Computed values

Formula & Case & Theory & Remark & Result \\
\hline
Ta at the (11-21)[1-100] symmetric tilt grain boundary in hcp Ru & one solute atom per 0.84 nm² & RPBE & only its sign in r2SCAN was checked against measurements & Rice-Wang change in work of separation per solute atom, solute at its most stable site on either fracture surface (negative if embrittling) -0.17 eV \\
Ta solute atom at the Σ9 (114) symmetric tilt grain boundary about the [1$\bar{1}$0] axis in body-centred cubic Mo & one solute atom per 0.84 nm² & r2SCAN meta-GGA & only its sign was checked against measurements & Rice-Wang change in work of separation per solute atom, solute at its most stable site on either fracture surface (negative if embrittling) 0.45 eV; ΔW$_{sep}$ (solute at its lowest-energy fracture-surface site) 0.09 J/m^2 \\
W at the Σ11 (113)[1-10] symmetric tilt grain boundary in fcc Cu & one solute atom per 0.85 nm² & GGA-PBEsol & only its sign in r2SCAN was checked against measurements & Rice-Wang change in work of separation per solute atom, solute at its most stable site on either fracture surface (negative if embrittling) -0.05 eV \\
interfacial Mn in the coincidence cell of Cu(111) on Ta-terminated trigonal Ta$_2$N(0001) & one solute atom per 0.72 nm², matched at 13:9 surface cells, rotated by 13.9°, Ta2N strained by -1.2% and -1.2% & r2SCAN meta-GGA & this method missed its lab check; an idealized interface, with no sites tried inside the Ta2N; the conductor would break within itself first & Rice-Wang ΔW$_{sep}$ per solute, solute retained on the cleaved Ta$_2$N surface (< 0 embrittling) 0.21 eV; ΔW$_{sep}$/A, solute on the Ta$_2$N fracture surface 0.05 J/m^2 \\